Simulation summary

| Formula | Symmetry | Case | Theory | Remark | Defect formation energy [eV] |
|---|---|---|---|---|---|
| ordered Mg0.25Zn0.75Se0.25Te0.75 | No. 8 | neutral Te on the Se site, 32-atom cell, from the pure elements | AM05 | doubtful: it includes the strain energy of another functional's geometry | 0.8 |
| Ta2MoGe2Si4 | No. 5 | neutral Si monovacancy (next to 3 Mo, 5 Si and 2 Ta), 27-atom cell, from the pure elements | HSE06 | doubtful: it includes the strain energy of another functional's geometry | 2.0 |
| xieite (iron(II) chromite) | - | neutral Cr monovacancy, 42-atom cell, from the pure elements | r²SCAN | - | 1.4 |
| Ga6AlAs4Sb3 | No. 1 | neutral Ga monovacancy (site 6 of 6), 28-atom cell, from the pure elements | r2SCAN+D3(BJ)-ATM | - | 2.9 |